{"formula": "rutile-type CaBr₂", "case": "+2% uniaxial strain parallel to [110]", "xc": "HSE06@PBE", "calculated band gap [eV]": 5.79}
{"formula": "PtTaGe", "sg": "P4/nmm, No. 129", "xc": "DFT-r2SCAN", "volume [Å³/atom]": 17.0}